Computed values

CdAs2 (I4122) | DFT-HSE06 | valence band complexity factor Nv*K* from HSE06 1.1 | mh* in the lightest direction (HSE06) 0.31 m0 | HSE06 hole effective mass along the heaviest direction 0.69 m0 | minimum vertical separation between the two highest valence bands near the VBM (HSE06) 0.40 eV | assured hole Fermi surface complexity factor (HSE06) 1.0 | assured hole density-of-states effective mass (HSE06) 0.25 m0
Sr2CaCd2Sb2F4 (I4/mmm, #139) | DFT-HSE06 | valence band complexity factor Nv*K* from HSE06 3.5 | mh* in the lightest direction (HSE06) 0.23 m0 | minimum vertical separation between the two highest valence bands near the VBM (HSE06) 0.42 eV | assured hole Fermi surface complexity factor (HSE06) 3.5 | assured hole density-of-states effective mass (HSE06) 0.81 m0
BaCdAsF (P4/nmm, #129) | DFT-HSE06 | valence band complexity factor Nv*K* from HSE06 2.6 | mh* in the lightest direction (HSE06) 0.37 m0 | minimum vertical separation between the two highest valence bands near the VBM (HSE06) 0.18 eV | assured hole Fermi surface complexity factor (HSE06) 2.6 | assured hole density-of-states effective mass (HSE06) 1.04 m0